Lomer edge dislocation with an Fe interstitial in cubic Si (No. 227) (Burgers vector 1/2⟨110⟩, line along ⟨110⟩, glide plane (001), core structure: 5/7 ring, one defect per 15.4 Å of line) was studied in HSE06 on r2SCAN geometries (remark: not checked against measurements; the crystal between the cell's cores is strongly sheared), where its ground-state charge of the core-segregated defect with EF at the middle of the band gap equals 1 e, its thermodynamically stable defect charge state in bulk, midgap Fermi level equals 1 e, its +1/0 charge-state transition energy at the dislocation core, referenced to the bulk valence band edge equals 0.78 eV and its +1/0 charge-state transition energy in the bulk crystal, away from the dislocation, referenced to the bulk valence band edge equals 0.75 eV.